| Compound | Symmetry | Theory | Result |
|---|---|---|---|
| SrAuZn2Sn | I4mm | GGA-PBEsol | density of states within about 0.2 eV of the Fermi level 0.366 states/eV per atom; Drude plasma energy (mean over directions) 5.421 eV; Drude plasma energy (in the basal plane) 5.041 eV; Drude plasma energy (along c) 6.110 eV; resistivity times mean free path, ρλ (mean over directions) 14.59 10⁻¹⁶ Ω m²; resistivity times mean free path, ρλ (in the basal plane) 15.32 10⁻¹⁶ Ω m² |
| TaSi | Cmcm | LAK | density of states within about 0.2 eV of the Fermi level 0.450 states/eV per atom |
| Ag3Sn4 | R-3m | r2SCAN meta-GGA | density of states within about 0.2 eV of the Fermi level 0.435 states/eV per atom |
| CuO | R3m | v2-sregTM | density of states within about 0.2 eV of the Fermi level 1.169 states/eV per atom |
| Hf4AlSnC2 | P-6m2 | DFT-LDA | density of states within about 0.2 eV of the Fermi level 0.294 states/eV per atom |
| MgCd2Sn | P4/mmm | HSE06 hybrid DFT | density of states within about 0.2 eV of the Fermi level 0.353 states/eV per atom; shear modulus (Hill average) 12.02 GPa; Young's modulus (Hill average) 33.35 GPa; elastic constant C11 79.69 GPa; elastic constant C12 34.96 GPa; elastic constant C13 36.78 GPa |
| ZrIr2Pd | P4/mmm | r²SCAN+rVV10 | density of states within about 0.2 eV of the Fermi level 0.613 states/eV per atom; mean Fermi velocity 5.106 10⁵ m/s |
| Sb3Se2 | I4/mmm | HSE06 hybrid DFT | density of states within about 0.2 eV of the Fermi level 0.453 states/eV per atom |
| ZrNbGe2Sb2 | P4mm | DFT-LDA | density of states within about 0.2 eV of the Fermi level 0.291 states/eV per atom |
| Sn2AsI | R-3m | DFT-LDA | density of states within about 0.2 eV of the Fermi level 0.130 states/eV per atom |
| Nb2W3Mo4 | P-3m1 | r2SCAN meta-GGA | density of states within about 0.2 eV of the Fermi level 0.437 states/eV per atom |
| TiHfCAs | P63mc | HSE12+SOC | density of states within about 0.2 eV of the Fermi level 0.420 states/eV per atom |
| NiGa2Al6 | P-62m | r2SCAN meta-GGA | density of states within about 0.2 eV of the Fermi level 0.202 states/eV per atom |
| IrAgCu2Al4 | P3m1 | optB88-vdW | density of states within about 0.2 eV of the Fermi level 0.230 states/eV per atom |
| WPd3 | I4/mmm | OFR2 | density of states within about 0.2 eV of the Fermi level 0.644 states/eV per atom; mean Fermi velocity 3.984 10⁵ m/s |
| Ba2CoSi | R3m | vdW-DF-cx | density of states within about 0.2 eV of the Fermi level 1.087 states/eV per atom; mean Fermi velocity 2.456 10⁵ m/s |